Q: What does DFT (r2SCAN) give for HfZrNb₂O₈ [I4̄2m] (remark: doubtful: it includes the strain energy of another functional's geometry)?
A: The alloy formation enthalpy from the P4̄m2 parent compounds ZrNbO₄ and HfNbO₄ is -0.059 meV/atom.